Simulation summary

According to r2SCAN, orthorhombic In4Ni2Er5 (Pbam) has a worst-axis ρ0λ of 49.5 ×10⁻¹⁶ Ω m².

At the r2SCAN+rVV10 level, rhombohedral AlPdTe2 (R3m) shows an unsigned quadrupole coupling constant (QCC) of Al of 4.34 MHz and a highest pure quadrupole resonance frequency of aluminum of 1.30 MHz.

According to r2SCAN, tetragonal Cu2SrF8 (I-4) has a CBM effective mass of 17.00 m_0.

According to r2SCAN+U, trigonal RbVS2O8 (P-3) has an n-type DOS effective mass of 4.5 m_0, a conduction-band effective DOS at 300 K of 2.4e+20 cm⁻³, an energy separation to the next conduction band of the same spin of 2.04 eV, a spin splitting between the conduction band edges of 1.30 eV, a hole effective mass of 5.9 m_0 and a hole DOS mass mdh of 8.6 m_0.

According to r2SCAN, tetragonal Pt3BaP (P4/nmm) has a N(EF) of 0.47 per eV per atom.

At the r2SCAN level, rhombohedral Pt4Fe (R-3m) shows an imaginary part of the interband dielectric function at 0.5 eV of 111, an imaginary part of the interband dielectric function at 0.75 eV of 62, an imaginary part of the interband dielectric function at 1 eV of 45, an imaginary part of the interband dielectric function at 1.25 eV of 38, an imaginary part of the interband dielectric function at 1.5 eV of 31 and an imaginary part of the interband dielectric function at 2 eV of 21.

At the r2SCAN level, hexagonal Ga3CuLa2 (P-6m2) shows a mean Bader basin volume V_Bader of La of 24.1 Å³, a mean Bader basin volume V_Bader of Cu of 20.0 Å³ and a mean Bader basin volume V_Bader of Ga of 23.8 Å³.

At the r2SCAN level, hexagonal Zr5Ge3P (P63/mcm) shows a bare intraband plasma frequency ħω_p of 3.04 eV, a minimum unscreened plasma energy over polarizations of 2.60 eV, a first (lowest) plasmon energy of 18.02 eV, a solar absorptance αs (opaque) of 48 %, a T_vis of a 10 nm film of 22 % and a hyperbolic bandwidth of 0.00 eV.

At the r2SCAN+rVV10 level, Sr3Ir2Sb4 (C2/m) shows a bare intraband plasma frequency ħω_p of 2.45 eV, a minimum unscreened plasma energy over polarizations of 1.23 eV, a first (lowest) plasmon energy of 13.62 eV, a solar absorptance αs (opaque) of 52 %, a T_vis of a 10 nm film of 36 % and a hyperbolic bandwidth of 0.00 eV.

At the r2SCAN level, trigonal Au2Pt4Pd3 (P3m1) shows a worst-axis ρ0λ of 15.3 ×10⁻¹⁶ Ω m² and a transport spin polarization Pt of 6 %.

According to r2SCAN, monoclinic SnPt2Rh8 (C2/m) has a ΔEf of -0.10 eV/atom.

According to r2SCAN, orthorhombic IrRh4Ca2B4 (Fmmm) has a minimum Rh–B interatomic distance of 2.11 Å, a minimum Ir–B interatomic distance of 2.14 Å and a minimum Ca–B interatomic distance of 2.97 Å.